## CuIn2PS2 (I-4m2), temperature: 300
Boltzmann equation in the hybrid HSE06 results
orientationally averaged κph at T = 300 K from the BTE with HSE06 force constants: 8.41 W/(m·K)
lowest principal lattice thermal conductivity (LTC) at 300 K from an HSE06 phonon BTE calculation: 7.33 W/(m·K)
max/min LTC anisotropy at 300 K (DFT-HSE06 + BTE): 1.22
mean fractional phonon linewidth ⟨Γ/ω⟩ at T = 300 K from HSE06: 2.3 %
κC/(κP + κC) at 300 K (phonon BTE, HSE06): 1.13 %

## AcZnAsO (P4/nmm, #129), temperature: 300
Boltzmann equation in the hybrid HSE06 results
orientationally averaged κph at T = 300 K from the BTE with HSE06 force constants: 6.12 W/(m·K)
smallest eigenvalue of the HSE06 κl tensor at 300 K: 2.44 W/(m·K)
HSE06 anisotropy ratio (max/min) of the lattice thermal conductivity at 300 K: 3.3
mean fractional phonon linewidth ⟨Γ/ω⟩ at T = 300 K from HSE06: 1.6 %
κC/(κP + κC) at 300 K (phonon BTE, HSE06): 1.49 %